Simulation summary

With LDA, we obtain for SrRu2P2 (I4/mmm, #139) a density of states N(E) averaged over approximately E_F ± 0.2 eV of 0.320 states/eV per atom. With r2SCAN, we obtain for Mn5SSe3Te (R3m) (on the lattice of Zn5SSe3Te) a density of states N(E) averaged over approximately E_F ± 0.2 eV of 0.224 states/eV per atom, an electron spin polarization in an energy window around E_F of -60.23 % and a maximum atom-resolved spin moment of 4.449 μ_B. Calculations on HfOsCoGa (F-43m, #216) (in the HfFeCoGa lattice) with HSE06 yield a density of states N(E) averaged over approximately E_F ± 0.2 eV of 0.096 states/eV per atom and a maximum atom-resolved spin moment of 0.683 μ_B. With r2SCAN, we obtain for LaTi2Zn4 (I4/mmm) a density of states N(E) averaged over approximately E_F ± 0.2 eV of 0.622 states/eV per atom. With r2SCAN, we obtain for Hf3Te2 (I4/mmm, #139) (under biaxial strain of +0.75% in the (001) plane) a density of states N(E) averaged over approximately E_F ± 0.2 eV of 0.455 states/eV per atom. Calculations on InGaTe (P3m1) (+2% uniaxial strain along [0001], other dimensions held) with PBEsol yield a density of states N(E) averaged over approximately E_F ± 0.2 eV of 0.335 states/eV per atom, a mean Fermi speed of 8.816 10⁵ m/s, a strain energy of 1.847 meV atom⁻¹ and a uniaxial tensile stress (negative in compression) of 1.100 GPa. Calculations on Sc4SnC2Sb (P-6m2, #187) with AM05 (remark: doubtful: the average over energy may be far from the value at the Fermi level itself, and can even change the other way) yield a density of states N(E) averaged over approximately E_F ± 0.2 eV of 0.369 states/eV per atom. Calculations on ordered Sn0.375Ge0.25Si0.375 (P3m1, #156) (P = 2 GPa) with HISS yield a density of states N(E) averaged over approximately E_F ± 0.2 eV of 0.089 states/eV per atom. With r2SCAN, we obtain for ordered LaIn0.5Ga1.5Al2 (Amm2, #38) (uniaxial strain ε = -0.8% along [001]) a density of states N(E) averaged over approximately E_F ± 0.2 eV of 0.496 states/eV per atom, a strain energy of 0.272 meV atom⁻¹ and a uniaxial tensile stress (negative in compression) of -0.549 GPa. With AM05, we obtain for Zr2VN3 (Amm2, #38) a density of states N(E) averaged over approximately E_F ± 0.2 eV of 0.588 states/eV per atom. With r2SCAN, we obtain for Ti2WCu6 (P6/mmm) a density of states N(E) averaged over approximately E_F ± 0.2 eV of 0.358 states/eV per atom. With SCAN, we obtain for MgNiCuZn (F-43m, #216) (P = 10 GPa) a density of states N(E) averaged over approximately E_F ± 0.2 eV of 0.385 states/eV per atom and a mean Fermi speed of 8.234 10⁵ m/s. With MS-PBEl, we obtain for CoIrGe2 (Pmn2_1, #31) (uniaxial strain ε = +2% along [010]) a density of states N(E) averaged over approximately E_F ± 0.2 eV of 0.670 states/eV per atom. With TM, we obtain for NbTiMo2Si4 (Pm, #6) a density of states N(E) averaged over approximately E_F ± 0.2 eV of 0.539 states/eV per atom. With AM05, we obtain for Hf4SnPN2 (P-6m2, #187) a density of states N(E) averaged over approximately E_F ± 0.2 eV of 0.282 states/eV per atom. With HSE06, we obtain for NbO (P-6m2) a density of states N(E) averaged over approximately E_F ± 0.2 eV of 0.382 states/eV per atom and a mean Fermi speed of 7.716 10⁵ m/s. Calculations on HgHf2Ti (P4/mmm) with LDA yield a density of states N(E) averaged over approximately E_F ± 0.2 eV of 0.865 states/eV per atom and a mean Fermi speed of 2.957 10⁵ m/s. With PBEsol, we obtain for MgTiCu4 (F-43m, #216) (in the MgHfCu4 lattice) a density of states N(E) averaged over approximately E_F ± 0.2 eV of 0.595 states/eV per atom. Calculations on Ru2C (Pnnm, #58) (in the Co2C lattice) with HSE06 yield a density of states N(E) averaged over approximately E_F ± 0.2 eV of 0.586 states/eV per atom. With HSE06, we obtain for TiRhAg2 (I4/mmm, #139) (P = 3 GPa) a density of states N(E) averaged over approximately E_F ± 0.2 eV of 0.319 states/eV per atom and a mean Fermi speed of 5.027 10⁵ m/s. With mBEEF, we obtain for ordered Sn0.5Ge0.25Si0.25 (Pmm2, #25) a density of states N(E) averaged over approximately E_F ± 0.2 eV of 0.026 states/eV per atom. With LDA, we obtain for TiAgZnGa (Pmmm) a density of states N(E) averaged over approximately E_F ± 0.2 eV of 0.612 states/eV per atom and a mean Fermi speed of 4.061 10⁵ m/s. With PBEsol, we obtain for ordered TiIn0.2Al0.8 (P4/mmm, #123) a density of states N(E) averaged over approximately E_F ± 0.2 eV of 0.869 states/eV per atom, a Hill-averaged shear modulus G_H of 68.30 GPa, a Young's modulus (Voigt–Reuss–Hill average) of 171.8 GPa, a C11 of 209.2 GPa, a C12 of 60.09 GPa and a C13 of 90.39 GPa. With r2SCAN+rVV10, we obtain for VIrSb (F-43m, #216) (P = 2.5 GPa) a density of states N(E) averaged over approximately E_F ± 0.2 eV of 0.609 states/eV per atom, a mean Fermi speed of 2.384 10⁵ m/s, an electron spin polarization in an energy window around E_F of 100 % and a maximum atom-resolved spin moment of 1.177 μ_B. Calculations on TiMnTe4 (P-3m1, #164) (shear strain of +2.25% between the [11-20] and [0001] directions) with HSE06 yield a density of states N(E) averaged over approximately E_F ± 0.2 eV of 0.377 states/eV per atom, an electron spin polarization in an energy window around E_F of 69.60 % and a maximum atom-resolved spin moment of 3.985 μ_B. With SG4, we obtain for ordered RuGa0.5Al0.5 (P4/mmm, #123) a density of states N(E) averaged over approximately E_F ± 0.2 eV of 0.817 states/eV per atom, a mean Fermi speed of 4.595 10⁵ m/s, a Hill-averaged shear modulus G_H of 112.9 GPa, a Young's modulus (Voigt–Reuss–Hill average) of 290.5 GPa, a C11 of 339.6 GPa and a C12 of 170.1 GPa. With mBEEF, we obtain for delta-tungsten mononitride (P-6m2, #187) a density of states N(E) averaged over approximately E_F ± 0.2 eV of 0.476 states/eV per atom and a mean Fermi speed of 7.585 10⁵ m/s. Calculations on Mg2CoSn (P6_3/mmc, #194) (+2% [11-20] uniaxial strain, lateral dimensions fixed) with r2SCAN yield a density of states N(E) averaged over approximately E_F ± 0.2 eV of 0.585 states/eV per atom, a strain energy of 3.918 meV atom⁻¹ and a uniaxial tensile stress (negative in compression) of 3.169 GPa. Calculations on Mg3Cu2In (P4/mmm, #123) (in the Mg3Pd2In lattice) with HSE06 yield a density of states N(E) averaged over approximately E_F ± 0.2 eV of 0.266 states/eV per atom. With optB88-vdW, we obtain for Nb3Co (Fm-3m) a density of states N(E) averaged over approximately E_F ± 0.2 eV of 0.888 states/eV per atom, a mean Fermi speed of 3.000 10⁵ m/s, a Hill-averaged shear modulus G_H of 74.98 GPa, a Young's modulus (Voigt–Reuss–Hill average) of 198.4 GPa, a C11 of 313.4 GPa and a C12 of 124.3 GPa. Calculations on TaRu5Si4 (P4/mmm, #123) with optB88-vdW (remark: doubtful) yield a density of states N(E) averaged over approximately E_F ± 0.2 eV of 0.369 states/eV per atom. Calculations on AuGa2 (Ibam) with HSE06 yield a density of states N(E) averaged over approximately E_F ± 0.2 eV of 0.272 states/eV per atom.